| formula | space group | method | result |
|---|---|---|---|
| calcium europium gold germanide (CaEuAu₂Ge₂) | Imm2, orthorhombic | r2SCAN | average Ca Bader charge 1.41 e; average Eu Bader charge 1.36 e; average Au Bader charge -1.02 e; average Ge Bader charge -0.36 e |
| calcium niobium selenide (CaNb₃Se₆) | P6₃/mcm, hexagonal | r2SCAN | average Ca Bader charge 1.51 e; average Nb Bader charge 1.44 e; average Se Bader charge -0.97 e |
| ScMgNiRh intermetallic | F-43m, cubic | r2SCAN | average Sc Bader charge 1.53 e; average Mg Bader charge 1.56 e; average Ni Bader charge -1.16 e; average Rh Bader charge -1.94 e |
| HfNbSn intermetallic | I4mm, tetragonal | r2SCAN | average Hf Bader charge 0.95 e; average Nb Bader charge -0.04 e; average Sn Bader charge -0.90 e |
| La3As2Se | Immm | r²SCAN+rVV10 | average La Bader charge 1.64 e; average As Bader charge -1.75 e; average Se Bader charge -1.41 e |
| La8RuRhPt2 | P2/m | r2SCAN | average La Bader charge 1.10 e; average Ru Bader charge -2.19 e; average Rh Bader charge -2.15 e; average Pt Bader charge -2.23 e |
| lanthanum cobalt platinum nitride (La₂CoPtN) | P4/mmm, tetragonal | r2SCAN | average La Bader charge 1.57 e; average Co Bader charge 0.10 e; average Pt Bader charge -1.62 e; average N Bader charge -1.61 e |
| potassium rhodium oxide (KRh₂O₄) | Pm, monoclinic | r2SCAN | average K Bader charge 0.87 e; average Rh Bader charge 1.47 e; average O Bader charge -0.95 e |